Calculated properties

[HISS] O vacancy with 2 N in place of 2 O beside it near the interface of amorphous HfO2 on amorphous In2O3, 2.4 Å into the a-In2O3 from interface 1 (remark: one site in one model; a lower structure may be missing; the defect moves or rebonds away from this site; an unsure charge correction; not checked against measurements): passivation reaction energy (negative if exothermic) exchanging atoms with N2 molecules and O2 molecules (Fermi level at mid-gap of amorphous In2O3) = 3.89 eV